DFT results

trigonal CsSb(PO4)2 (P-3) | DFT-r2SCAN | ε(0) 6.4